Calculated properties

Compound & Symmetry & System & Method & Result & experiment \\
\hline
Ga$_{2}$YLaO$_{6}$ & P4/mmm & - & DFT-PBEsol & unit cell dimension a 3.829 Å; lattice constant c 7.653 Å; ρ$_{calc}$ 6.855 g/cc; average nearest-neighbor distance ⟨d$_{NN}$⟩ 2.064 Å; shortest O–neighbor distance in the first coordination shell 1.888 Å; longest O bond length in the first coordination shell 1.938 Å & - \\
AlGa$_{3}$O$_{6}$ & Cm & +1.5% biaxial strain in the (001) plane & DFT-PBEsol & unit cell dimension a 12.33 Å; lattice parameter b 3.052 Å; lattice constant c 5.730 Å; ρ$_{calc}$ 5.275 g/cc; average nearest-neighbor distance ⟨d$_{NN}$⟩ 1.867 Å; shortest O–neighbor distance in the first coordination shell 1.837 Å & - \\
hcp Zn & P63/mmc & +1% uniaxial strain along [0001] & DFT-PBEsol & unit cell dimension a 2.607 Å; lattice constant c 4.845 Å; ρ$_{calc}$ 7.613 g/cc; average nearest-neighbor distance ⟨d$_{NN}$⟩ 2.607 Å; shortest Zn–neighbor distance in the first coordination shell 2.607 Å; longest Zn bond length in the first coordination shell 2.852 Å & unstrained Zn (P63/mmc): density 7.133 g/cm³ (at STP); unstrained Zn (hcp, P63/mmc): a = 2.665, c = 4.947 Å (298 K) \\
Ga$_{2}$Cd$_{3}$Pt$_{3}$ & Pmm2 & at 4 GPa & DFT-PBEsol & unit cell dimension a 4.353 Å; lattice parameter b 5.702 Å; lattice constant c 5.188 Å; ρ$_{calc}$ 13.69 g/cc; average nearest-neighbor distance ⟨d$_{NN}$⟩ 2.734 Å; shortest Cd–neighbor distance in the first coordination shell 2.752 Å & - \\
ZnMnTa & Ama2 & - & DFT-PBE & unit cell dimension a 7.947 Å; lattice parameter b 8.522 Å; lattice constant c 5.000 Å; ρ$_{calc}$ 11.82 g/cc; average nearest-neighbor distance ⟨d$_{NN}$⟩ 2.438 Å & - \\
InCu$_{2}$Ag & F-43m & - & DFT (r2SCAN) & unit cell dimension a 6.275 Å; ρ$_{calc}$ 9.402 g/cc; average nearest-neighbor distance ⟨d$_{NN}$⟩ 2.717 Å; shortest Cu–neighbor distance in the first coordination shell 2.717 Å; longest Cu bond length in the first coordination shell 2.717 Å & - \\
Ni$_{6}$TaHf & P-6m2 & - & DFT-PBEsol & unit cell dimension a 5.130 Å; lattice constant c 4.251 Å; ρ$_{calc}$ 12.20 g/cc; average nearest-neighbor distance ⟨d$_{NN}$⟩ 2.493 Å; shortest Ta–neighbor distance in the first coordination shell 2.566 Å; longest Ta bond length in the first coordination shell 2.613 Å & - \\
Ag2S & Cmcm & +1.2% biaxial strain in the (100) plane & DFT-PBEsol & unit cell dimension a 4.611 Å; lattice parameter b 7.021 Å; lattice constant c 7.284 Å; ρ$_{calc}$ 6.980 g/cc; average nearest-neighbor distance ⟨d$_{NN}$⟩ 2.414 Å; shortest Ag–neighbor distance in the first coordination shell 2.387 Å & unstrained Ag2S (α, monoclinic, P21/c): density 7.23 g/cm³ \\
Pb$_{2}$SSe & Amm2 & - & rev-vdW-DF2 & unit cell dimension a 4.384 Å; lattice parameter b 4.218 Å; lattice constant c 11.86 Å; ρ$_{calc}$ 7.959 g/cc; average nearest-neighbor distance ⟨d$_{NN}$⟩ 2.774 Å; closest interatomic contact involving lead 2.707 Å & - \\
MoW$_{5}$NbTa & R3m & - & DFT (r2SCAN) & unit cell dimension a 4.525 Å; lattice constant c 22.14 Å; ρ$_{calc}$ 16.36 g/cc; average nearest-neighbor distance ⟨d$_{NN}$⟩ 2.739 Å & - \\
MnGa2SnO6 & P-6m2 & - & DFT-PBEsol & unit cell dimension a 3.348 Å; lattice constant c 11.77 Å; ρ$_{calc}$ 5.947 g/cc; average nearest-neighbor distance ⟨d$_{NN}$⟩ 2.010 Å & - \\
SnSiC2 & I-42d & - & DFT-PBE & unit cell dimension a 4.744 Å; lattice constant c 9.314 Å; ρ$_{calc}$ 5.412 g/cc; average nearest-neighbor distance ⟨d$_{NN}$⟩ 1.980 Å & - \\